Calculated properties

We ran r2SCAN+rVV10 on wurtzite-structure AlN containing 8.33 at.% zinc and 8.33 at.% silicon relative to total cations ((0001) film, ε_xx = ε_yy = -2%, single SQS cell (Al40Zn4Si4N48), single ferroelectric domain) (remark: not checked against measurements) and found that its stress-form piezoelectric constant (e33) is 1.06 C/m2, its stress-form piezoelectric constant (e31) is -0.70 C/m2, its stress-form piezoelectric constant (e15) is -0.46 C/m2 and its effective e31 of a clamped film is -0.97 C/m2. When polar Pca2₁ ZrO2 containing Y on 12.5% of cation sites together with compensating O-site vacancies on 3.12% of O sites (fully relaxed (zero stress), one Zr28Y4O62 SQS realization, single ferroelectric domain, Voigt axes 1 ∥ long lattice vector and 3 ∥ P counted from fluorite) is calculated with GGA-PBEsol (remark: not checked against measurements; a more distorted form of the stress-free polar phase is lower), the stress-form piezoelectric constant (e33) is -0.97 C/m2, the stress-form piezoelectric constant (e31) is -0.25 C/m2, the stress-form piezoelectric constant (e32) is -1.15 C/m2, the stress-form piezoelectric constant (e15) is 0.02 C/m2 and the stress-form piezoelectric constant (e24) is 0.81 C/m2. We ran r2SCAN+rVV10 on Ga-doped wurtzite Al0.75Sc0.25N with Ga on 50% of cation sites (zero stress, one Ga24Sc12Al12N48 special quasirandom structure (SQS), single-domain) (remark: not checked against measurements) and found that its stress-form piezoelectric constant (e33) is 1.69 C/m2, its stress-form piezoelectric constant (e31) is -0.59 C/m2, its stress-form piezoelectric constant (e15) is -0.28 C/m2 and its effective e31 of a clamped film is -1.36 C/m2. When wurtzite-structure AlN containing 8.33 at.% calcium and 8.33 at.% zirconium relative to total cations ((0001) film, ε_xx = ε_yy = -2%, single SQS cell (Al40Ca4Zr4N48), single ferroelectric domain) is calculated with LDA (remark: not checked against measurements), the stress-form piezoelectric constant (e33) is 1.42 C/m2, the stress-form piezoelectric constant (e31) is -0.79 C/m2, the stress-form piezoelectric constant (e15) is -0.57 C/m2 and the effective e31 of a clamped film is -1.35 C/m2. We ran GGA-PBEsol on polar Pca2₁ HfO2 containing Ca on 6.25% of cation sites together with compensating O-site vacancies on 3.12% of O sites ((001) layer strained biaxially by 0%, random alloy modelled by a single Hf30Ca2O62 SQS, no domain walls, long axis as 1 and polarization direction as 3, fluorite taken as the nonpolar reference) (remark: not checked against measurements) and found that its stress-form piezoelectric constant (e33) is -1.11 C/m2, its stress-form piezoelectric constant (e31) is -1.11 C/m2, its stress-form piezoelectric constant (e32) is -1.35 C/m2, its stress-form piezoelectric constant (e15) is -0.18 C/m2 and its stress-form piezoelectric constant (e24) is 0.56 C/m2. We ran LDA on wurtzite GaN with Gd on 8.33% of the cation sites ((0001) film at -3% biaxial strain, one quasi-random Ga44Gd4N48 cell, single domain) (remark: not checked against measurements) and found that its stress-form piezoelectric constant (e33) is 0.55 C/m2, its stress-form piezoelectric constant (e31) is -0.71 C/m2, its stress-form piezoelectric constant (e15) is -0.51 C/m2 and its effective e31 of a clamped film is -0.89 C/m2. We ran GGA-PBEsol on polar orthorhombic (Pca21) Hf0.5Zr0.5O2 with In on 18.8% of the cation sites and compensating vacancies on 4.69% of the O sites (stress-free, one quasi-random Hf13Zr13In6O61 cell, single domain, axis 1 the long one and 3 along the polarization as counted from fluorite) (remark: not checked against measurements; the polar phase is strongly distorted; a more distorted form of the stress-free polar phase is lower) and found that its stress-form piezoelectric constant (e33) is -0.49 C/m2, its stress-form piezoelectric constant (e31) is -0.29 C/m2, its stress-form piezoelectric constant (e32) is -0.82 C/m2, its stress-form piezoelectric constant (e15) is -0.02 C/m2 and its stress-form piezoelectric constant (e24) is 0.66 C/m2. We ran HSE06 on HfO2 with tungsten on 6.25% of its cation sites and charge-compensating vacancies on 3.12% of its cation sites, in the polar orthorhombic Pca2_1 phase (fully relaxed (zero stress), one Hf29W2O64 SQS realization, single ferroelectric domain, Voigt axes 1 ∥ long lattice vector and 3 ∥ P counted from fluorite) (remark: not checked against measurements) and found that its stress-form piezoelectric constant (e33) is -2.13 C/m2, its stress-form piezoelectric constant (e31) is -3.72 C/m2, its stress-form piezoelectric constant (e32) is -2.38 C/m2, its stress-form piezoelectric constant (e15) is -0.51 C/m2 and its stress-form piezoelectric constant (e24) is 0.24 C/m2. We ran LDA on La-doped wurtzite AlN with La on 16.7% of cation sites ((0001) film, ε_xx = ε_yy = -1%, single SQS cell (Al40La8N48), single ferroelectric domain) (remark: not checked against measurements) and found that its stress-form piezoelectric constant (e33) is 1.22 C/m2, its stress-form piezoelectric constant (e31) is -0.70 C/m2, its stress-form piezoelectric constant (e15) is -0.71 C/m2 and its effective e31 of a clamped film is -1.14 C/m2. We ran r2SCAN+rVV10 on wurtzite-structure GaN containing 8.33 at.% magnesium and 4.17 at.% niobium relative to total cations (zero stress, one Ga42Mg4Nb2N48 special quasirandom structure (SQS), single-domain) (remark: not checked against measurements) and found that its stress-form piezoelectric constant (e33) is 0.94 C/m2, its stress-form piezoelectric constant (e31) is -0.43 C/m2, its stress-form piezoelectric constant (e15) is -0.29 C/m2 and its effective e31 of a clamped film is -0.70 C/m2. We ran HSE06 on vacancy-compensated Ca-doped wurtzite Al0.67Sc0.33N (Ca on 6.25% of cation sites, vacancies on 2.08% of N sites) (zero stress, one Al29Sc16Ca3N47 special quasirandom structure (SQS), single-domain) (remark: not checked against measurements) and found that its stress-form piezoelectric constant (e33) is 2.52 C/m2, its stress-form piezoelectric constant (e31) is -0.60 C/m2, its stress-form piezoelectric constant (e15) is -0.31 C/m2 and its effective e31 of a clamped film is -2.15 C/m2. We ran GGA-PBEsol on polar o-ZrO2 with 6.25% of the cations replaced by Ce ((001) layer strained biaxially by +1%, random alloy modelled by a single Zr30Ce2O64 SQS, no domain walls, long axis as 1 and polarization direction as 3, fluorite taken as the nonpolar reference) (remark: not checked against measurements) and found that its stress-form piezoelectric constant (e33) is -1.96 C/m2, its stress-form piezoelectric constant (e31) is -2.07 C/m2, its stress-form piezoelectric constant (e32) is -1.91 C/m2, its stress-form piezoelectric constant (e15) is -0.35 C/m2 and its stress-form piezoelectric constant (e24) is 0.70 C/m2. When polar orthorhombic (Pca21) ZrO2 with Y on 12.5% of the cation sites and Mo on 6.25% of the cation sites (stress-free, one quasi-random Zr26Y4Mo2O64 cell, single domain, axis 1 the long one and 3 along the polarization as counted from fluorite) is calculated with GGA-PBEsol (remark: not checked against measurements), the stress-form piezoelectric constant (e33) is -1.82 C/m2, the stress-form piezoelectric constant (e31) is -2.03 C/m2, the stress-form piezoelectric constant (e32) is -1.92 C/m2, the stress-form piezoelectric constant (e15) is -0.31 C/m2 and the stress-form piezoelectric constant (e24) is 0.75 C/m2. We ran r2SCAN+rVV10 on B-doped wurtzite GaN with B on 16.7% of cation sites ((0001) film, ε_xx = ε_yy = -3%, single SQS cell (Ga40B8N48), single ferroelectric domain) (remark: not checked against measurements) and found that its stress-form piezoelectric constant (e33) is -0.25 C/m2, its stress-form piezoelectric constant (e31) is -0.71 C/m2, its stress-form piezoelectric constant (e15) is -0.43 C/m2 and its effective e31 of a clamped film is -0.65 C/m2. We ran r²SCAN on wurtzite AlN with Sr on 4.17% of the cation sites and Ge on 4.17% of the cation sites (stress-free, one quasi-random Al44Sr2Ge2N48 cell, single domain) (remark: not checked against measurements) and found that its stress-form piezoelectric constant (e33) is 1.45 C/m2, its stress-form piezoelectric constant (e31) is -0.49 C/m2, its stress-form piezoelectric constant (e15) is -0.35 C/m2 and its effective e31 of a clamped film is -0.92 C/m2. When wurtzite Zn0.67Mg0.33O with Ce on 2.08% of the cation sites and compensating vacancies on 2.08% of the cation sites (stress-free, one quasi-random Zn30Mg16CeO48 cell, single domain) is calculated with GGA-PBEsol (remark: not checked against measurements), the stress-form piezoelectric constant (e33) is 1.45 C/m2, the stress-form piezoelectric constant (e31) is -0.50 C/m2, the stress-form piezoelectric constant (e15) is -0.38 C/m2 and the effective e31 of a clamped film is -1.23 C/m2. We ran r²SCAN on polar orthorhombic (Pca21) Hf0.5Zr0.5O2 with Sc on 12.5% of the cation sites and Ta on 12.5% of the cation sites (stress-free, one quasi-random Hf12Zr12Sc4Ta4O64 cell, single domain, axis 1 the long one and 3 along the polarization as counted from fluorite) (remark: not checked against measurements) and found that its stress-form piezoelectric constant (e33) is -1.43 C/m2, its stress-form piezoelectric constant (e31) is -2.35 C/m2, its stress-form piezoelectric constant (e32) is -1.76 C/m2, its stress-form piezoelectric constant (e15) is -0.41 C/m2 and its stress-form piezoelectric constant (e24) is 0.64 C/m2. When wurtzite ZnO:Si with 4.17% cation-site substitution and 4.17% of cation sites vacant for charge compensation (zero stress, one Zn44Si2O48 special quasirandom structure (SQS), single-domain) is calculated with GGA-PBEsol (remark: not checked against measurements), the stress-form piezoelectric constant (e33) is 1.16 C/m2, the stress-form piezoelectric constant (e31) is -0.61 C/m2, the stress-form piezoelectric constant (e15) is -0.46 C/m2 and the effective e31 of a clamped film is -1.16 C/m2. When polar Pca2₁ Hf0.25Zr0.75O2 containing Ca on 3.12% of cation sites together with compensating O-site vacancies on 1.56% of O sites (fully relaxed (zero stress), one Zr24Hf7CaO63 SQS realization, single ferroelectric domain, Voigt axes 1 ∥ long lattice vector and 3 ∥ P counted from fluorite) is calculated with r2SCAN+rVV10 (remark: not checked against measurements), the stress-form piezoelectric constant (e33) is -1.46 C/m2, the stress-form piezoelectric constant (e31) is -1.33 C/m2, the stress-form piezoelectric constant (e32) is -1.75 C/m2, the stress-form piezoelectric constant (e15) is -0.20 C/m2 and the stress-form piezoelectric constant (e24) is 0.67 C/m2. We ran r²SCAN on In-doped wurtzite AlN with In on 16.7% of cation sites (zero stress, one Al40In8N48 special quasirandom structure (SQS), single-domain) (remark: not checked against measurements) and found that its stress-form piezoelectric constant (e33) is 1.32 C/m2, its stress-form piezoelectric constant (e31) is -0.57 C/m2, its stress-form piezoelectric constant (e15) is -0.34 C/m2 and its effective e31 of a clamped film is -0.95 C/m2. We ran r2SCAN+rVV10 on wurtzite AlN with Be on 4.17% of the cation sites and Sn on 4.17% of the cation sites (stress-free, one quasi-random Al44Be2Sn2N48 cell, single domain) (remark: not checked against measurements) and found that its stress-form piezoelectric constant (e33) is 1.50 C/m2, its stress-form piezoelectric constant (e31) is -0.59 C/m2, its stress-form piezoelectric constant (e15) is -0.31 C/m2 and its effective e31 of a clamped film is -1.01 C/m2. When polar Pca2₁ HfO2 containing Er on 6.25% of cation sites together with compensating O-site vacancies on 1.56% of O sites ((001) layer strained biaxially by 0%, random alloy modelled by a single Hf30Er2O63 SQS, no domain walls, long axis as 1 and polarization direction as 3, fluorite taken as the nonpolar reference) is calculated with GGA-PBEsol (remark: not checked against measurements), the stress-form piezoelectric constant (e33) is -1.24 C/m2, the stress-form piezoelectric constant (e31) is -1.30 C/m2, the stress-form piezoelectric constant (e32) is -1.32 C/m2, the stress-form piezoelectric constant (e15) is -0.19 C/m2 and the stress-form piezoelectric constant (e24) is 0.65 C/m2. We ran LDA on Mg-doped wurtzite ZnO with Mg on 16.7% of cation sites ((0001) film, ε_xx = ε_yy = -3%, single SQS cell (Zn40Mg8O48), single ferroelectric domain) (remark: not checked against measurements) and found that its stress-form piezoelectric constant (e33) is 1.02 C/m2, its stress-form piezoelectric constant (e31) is -0.84 C/m2, its stress-form piezoelectric constant (e15) is -0.65 C/m2 and its effective e31 of a clamped film is -1.30 C/m2. When B-doped wurtzite AlN with B on 12.5% of cation sites (zero stress, one Al42B6N48 special quasirandom structure (SQS), single-domain) is calculated with GGA-PBEsol (remark: not checked against measurements), the stress-form piezoelectric constant (e33) is 1.43 C/m2, the stress-form piezoelectric constant (e31) is -0.57 C/m2, the stress-form piezoelectric constant (e15) is -0.25 C/m2 and the effective e31 of a clamped film is -1.00 C/m2. We ran LDA on Hf0.5Zr0.5O2 in the polar orthorhombic Pca2_1 structure with La replacing 3.12% and Al replacing 3.12% of the cations, charge-balanced by vacancies on 1.56% of the O sites (fully relaxed (zero stress), one Hf15Zr15LaAlO63 SQS realization, single ferroelectric domain, Voigt axes 1 ∥ long lattice vector and 3 ∥ P counted from fluorite) (remark: not checked against measurements) and found that its stress-form piezoelectric constant (e33) is -1.86 C/m2, its stress-form piezoelectric constant (e31) is -1.11 C/m2, its stress-form piezoelectric constant (e32) is -1.65 C/m2, its stress-form piezoelectric constant (e15) is -0.14 C/m2 and its stress-form piezoelectric constant (e24) is 0.57 C/m2. When wurtzite AlN with Be on 4.17% of the cation sites and Si on 4.17% of the cation sites (stress-free, one quasi-random Al44Be2Si2N48 cell, single domain) is calculated with LDA (remark: not checked against measurements), the stress-form piezoelectric constant (e33) is 1.61 C/m2, the stress-form piezoelectric constant (e31) is -0.64 C/m2, the stress-form piezoelectric constant (e15) is -0.33 C/m2 and the effective e31 of a clamped film is -1.12 C/m2. We ran r2SCAN+rVV10 on polar orthorhombic (Pca21) ZrO2 with Se on 1.56% of the anion sites (stress-free, Zr32O63Se cell, single domain, axis 1 the long one and 3 along the polarization as counted from fluorite) (remark: not checked against measurements) and found that its stress-form piezoelectric constant (e33) is -1.68 C/m2, its stress-form piezoelectric constant (e31) is -1.68 C/m2, its stress-form piezoelectric constant (e32) is -1.94 C/m2, its stress-form piezoelectric constant (e15) is -0.27 C/m2 and its stress-form piezoelectric constant (e24) is 0.75 C/m2. When Hf0.5Zr0.5O2 in the polar orthorhombic Pca2_1 structure with La replacing 12.5% and Ge replacing 6.25% of the cations, charge-balanced by vacancies on 3.12% of the O sites (fully relaxed (zero stress), one Hf13Zr13La4Ge2O62 SQS realization, single ferroelectric domain, Voigt axes 1 ∥ long lattice vector and 3 ∥ P counted from fluorite) is calculated with GGA-PBEsol (remark: not checked against measurements), the stress-form piezoelectric constant (e33) is -0.42 C/m2, the stress-form piezoelectric constant (e31) is -0.24 C/m2, the stress-form piezoelectric constant (e32) is -0.39 C/m2, the stress-form piezoelectric constant (e15) is 0.27 C/m2 and the stress-form piezoelectric constant (e24) is 0.98 C/m2. We ran HSE06 on polar o-ZrO2 with 12.5% of the cations replaced by Te (fully relaxed (zero stress), one Zr28Te4O64 SQS realization, single ferroelectric domain, Voigt axes 1 ∥ long lattice vector and 3 ∥ P counted from fluorite) (remark: not checked against measurements) and found that its stress-form piezoelectric constant (e33) is -0.69 C/m2, its stress-form piezoelectric constant (e31) is -1.81 C/m2, its stress-form piezoelectric constant (e32) is -1.17 C/m2, its stress-form piezoelectric constant (e15) is -0.63 C/m2 and its stress-form piezoelectric constant (e24) is 0.70 C/m2. When HfO2 in the polar orthorhombic Pca2_1 phase (film orientation (001), biaxial strain -2%, domain state: single, tensor axes: 1 = long axis, 3 = P direction from the fluorite reference) is calculated with GGA-PBEsol (remark: not checked against measurements), the stress-form piezoelectric constant (e33) is -0.75 C/m2, the stress-form piezoelectric constant (e31) is -0.89 C/m2, the stress-form piezoelectric constant (e32) is -1.43 C/m2, the stress-form piezoelectric constant (e15) is -0.03 C/m2 and the stress-form piezoelectric constant (e24) is 0.82 C/m2. When Lu-doped wurtzite AlN with Lu on 16.7% of cation sites (zero stress, one Al40Lu8N48 special quasirandom structure (SQS), single-domain) is calculated with r2SCAN+rVV10 (remark: not checked against measurements), the stress-form piezoelectric constant (e33) is 1.85 C/m2, the stress-form piezoelectric constant (e31) is -0.70 C/m2, the stress-form piezoelectric constant (e15) is -0.32 C/m2 and the effective e31 of a clamped film is -1.48 C/m2. When wurtzite-type Al0.75Sc0.25N doped with beryllium on 4.17% of the cation sites and oxygen on 4.17% of the anion sites (zero stress, one Al34Sc12Be2N46O2 special quasirandom structure (SQS), single-domain) is calculated with HSE06 (remark: not checked against measurements), the stress-form piezoelectric constant (e33) is 2.32 C/m2, the stress-form piezoelectric constant (e31) is -0.67 C/m2, the stress-form piezoelectric constant (e15) is -0.24 C/m2 and the effective e31 of a clamped film is -1.91 C/m2.